DFT results

When the initial uptake of bis(tert-butylimido)bis(dimethylamido)molybdenum after the inhibitor acetic acid (100 Pa; a layer with a one-molecule gap in each cell wherever it stays) on bare W(110) vs. amorphous Si3N4, NH2 and NH densities 4.3 and 4.3 nm⁻² (precursor supplied at 10 Pa) is calculated with transition-state theory on rev-vdW-DF2//r²SCAN+rVV10 (no better than guessing on published processes) (remark: this method missed its lab check on sticking probabilities; first steps on ideal surfaces, not a film's selectivity; one patch of a glass that a learned potential made; the slab has a lower form; this approach missed its lab check on selectivity; uptake on Si3N4 is rough; uptake on W(110) is rough), the base-10 logarithm of the uptake rate on W(110) relative to Si3N4 at 150 °C is -39.2, the base-10 logarithm of the uptake rate on W(110) relative to Si3N4 at 250 °C is -31.7 and the base-10 logarithm of the uptake rate on W(110) relative to Si3N4 at 350 °C is -26.6.